Computed values

DFT (r2SCAN) predicts that AuRh₂Se₄ (Fd-3m, No. 227) has an unscreened plasma energy of the conduction electrons of 2.22 eV, a lowest plasmon energy ħω_pl of 5.81 eV, a solar-weighted absorptance of an optically thick sample of 55 %, a daylight transmittance of a 10 nm film of 28 % and an average interband ε₂ between 800 and 2500 nm of 14.
DFT (r2SCAN) gives Zr₃Cu₃Zn₈ (Immm, No. 71) an unscreened plasma energy of the conduction electrons of 3.47 eV, a smallest eigenvalue of the unscreened plasma frequency tensor of 3.03 eV, a lowest plasmon energy ħω_pl of 14.09 eV, a Q_LSP (−ε′/ε″) at 633 nm of 0.21, a solar-weighted absorptance of an optically thick sample of 41 % and a daylight transmittance of a 10 nm film of 29 %.
r2SCAN+rVV10 gives La6GeP2Se3 (C2/m) an unscreened plasma energy of the conduction electrons of 3.57 eV, a smallest eigenvalue of the unscreened plasma frequency tensor of 3.40 eV, a lowest plasmon energy ħω_pl of 11.76 eV, a solar-weighted absorptance of an optically thick sample of 67 %, a daylight transmittance of a 10 nm film of 62 % and a hyperbolic bandwidth of 0.00 eV.
r2SCAN+rVV10 predicts that PbSn₂As₂ (R-3m, No. 166) has an unscreened plasma energy of the conduction electrons of 4.49 eV, a smallest eigenvalue of the unscreened plasma frequency tensor of 4.15 eV, a lowest plasmon energy ħω_pl of 15.19 eV, a Q_LSP (−ε′/ε″) at 633 nm of 0.27, a solar-weighted absorptance of an optically thick sample of 30 % and a daylight transmittance of a 10 nm film of 8 %.